crystal & system & functional & remark & ionization potential [eV] \\
\hline
ScSbTe3 & sheet, two layers, turned 180°, Te over a deeper Te & DFT (LDA) & doubtful & 3.56 \\
GaSe & atomically thin sheet, bilayer, parallel stacking, Se over Se & LAK & - & 5.89 \\
MoS$_2$ & atomically thin sheet, bilayer, 180° twist, S on top of S & rSCAN & - & 5.92 \\
MoTe$_2$ & atomically thin sheet, 2L, θ = 180°, Te atop Mo & r2SCAN+rVV10 & - & 5.05 \\
WTe$_2$ & atomically thin sheet & HSE06@PBE & - & 4.71 \\
NiClBr & sheet & PBE+D3(BJ) & doubtful & 5.91 \\
WSSe & atomically thin sheet, untwisted bilayer, S facing a hollow of the other layer & PBE+D3(BJ) & doubtful & 4.25 \\
ScSbSeTe$_2$ & atomically thin sheet & DFT (LDA) & doubtful & 5.89 \\
MoSeTe & atomically thin sheet, parallel bilayer, Te-on-Se stacking & PBE+D3(BJ) & doubtful & 5.47 \\
WSeTe & atomically thin sheet, parallel bilayer, Te-on-Se stacking & BLYP & doubtful & 5.13 \\
InS & atomically thin sheet, bilayer, 180° twist, S on top of S & PBE+D3(BJ) & - & 6.18 \\
BiSbSe$_3$ & atomically thin sheet & r2SCAN+D3(BJ) & doubtful & 5.81 \\